LDA on r²SCAN+rVV10 geometries gives a (100) slab in vacuum with 8 cation layers cleaved from bulk rock-salt GaN (space group Fm-3m) (2×2 slab, coverage of 2 H2O per 36 Å² on each face) (remark: not checked against measurements; it may have no barrier to the lower form; only metastable) an energy above the bulk hexagonal wurtzite phase (P63mc) plus free H2O at 0 K of 675.2 meV per cation.
PBEsol on r²SCAN+rVV10 geometries predicts that a free-standing (100) film of body-centred-tetragonal ZnO, space group P42/mnm, 6 cation layers thick (4 H2O adsorbed per side per 36 Å², (2×1) surface unit cell, indices of the 5.5 × 5.5 × 3.3 Å bulk cell) (remark: not checked against measurements) has an energy above the bulk hexagonal wurtzite phase (P63mc) plus free H2O at 0 K of -135.6 meV per cation and an energy of the bulk phase the film was cut from, relative to bulk wurtzite (P63mc) of 61.9 meV per cation.
PBEsol on r²SCAN+rVV10 geometries gives a free-standing (100) film of 6 cation layers cut from body-centred tetragonal (P42/mnm) AlN (indexed on a 5.3 × 5.3 × 3.1 Å cell, 2×1 cell, with 2 H2O taken up on each face per 33 Å² cell) (remark: not checked against measurements) an energy above the bulk hexagonal wurtzite phase (P63mc) plus free H2O at 0 K of -69.6 meV per cation and an energy of the bulk phase the film was cut from, relative to bulk wurtzite (P63mc) of 76.8 meV per cation.